Computed values

r2SCAN+rVV10//rev-vdW-DF2 run on cyclo[C(CH2CH3)(O)CHCHCHCH]* → cyclo[C(CH2CH3)(O)CHCCHCH]* + H* on Ir(211) (remark: the same calculation in rev-vdW-DF2 missed its lab check) finished: activation barrier relative to the adsorbed reactant = 1.03 eV
optB88-vdW//rev-vdW-DF2 run on reaction cyclo[C(C(C)2)CCC(CH3)(O)CHCH]* → cyclo[C(CC)CCC(CH3)(O)CHCH]* + C* on Ru(10-11) (remark: the same calculation in rev-vdW-DF2 missed its lab check) finished: activation barrier relative to the adsorbed reactant = 0.71 eV
RPBE//rev-vdW-DF2 run on the reaction CH3CH* → CH3C* + H* on Mo(110) finished: activation barrier relative to the adsorbed reactant = 0.09 eV
rev-vdW-DF2 run on dissociation of adsorbed CH3CH(CH)OH into adsorbed CH3C(CH)OH and H on Rh(111) (remark: this method missed its lab check) finished: activation barrier relative to the adsorbed reactant = 0.46 eV
rev-vdW-DF2 run on Al(C2H5)2F(a) → Al(C2H5)F(a) + C2H5(a), NiAl(110), Al/Ni termination (remark: this method missed its lab check) finished: activation barrier relative to the adsorbed reactant = 0.25 eV, apparent activation barrier, referenced to the gas-phase reactant = -1.23 eV
rev-vdW-DF2 run on reaction Cu(acac)* → Cu(CH3C(O)CHC(CH2)O)* + H* on Al-terminated θ-CuAl2(001), acac: acetylacetonate (remark: this method missed its lab check; the surface itself rearranges) finished: activation barrier relative to the adsorbed reactant = 1.42 eV
rev-vdW-DF2 run on reaction Ti(CH3NCH2)* → Ti* + CH3NCH2* on Si-terminated C49-TiSi2(021) (axes a < c < b) (remark: this method missed its lab check; the surface itself rearranges) finished: activation barrier relative to the adsorbed reactant = 1.19 eV